{"compound": "SrMg₂As₂", "space_group": "#164", "method": "diffusion Monte Carlo on cohesion (with LDA's fixed nodes, against r²SCAN)", "DMC correction to the cohesive energy [eV/atom]": -0.09}
{"compound": "Mn₄Al₃", "space_group": "#139", "system": "treated as non-magnetic", "method": "r2SCAN meta-GGA", "E_form [eV/atom]": 0.03}
{"compound": "SeOF₂", "space_group": "#29", "method": "r²SCAN+rVV10", "calculated density [g/cm3]": 3.59, "E_compound − E_competing phases [meV/atom]": -40, "E_coh per atom [eV/atom]": 3.30}
{"compound": "(107)-oriented Fe₄Ni₅ surface", "space_group": "#139", "method": "r2SCAN meta-GGA", "γ_surf [J/m^2]": 2.42}